According to PBEsol on HSE06 geometries, Al on La's site in hexagonal La2O3 (P-3m1) (charge +1, spin 1/2, about Cs symmetry, nucleus: La with 7 O at 2.35 to 2.77 Å, 4.98 Å from the atom with the most spin, mean of 2 alike) (remark: the isotropic part lacks core polarization) has a ¹³⁹La isotropic hyperfine coupling constant of -0.92 MHz and an axial component T of the ¹³⁹La A-tensor (A∥ = a_iso + 2T) of 2.50 MHz.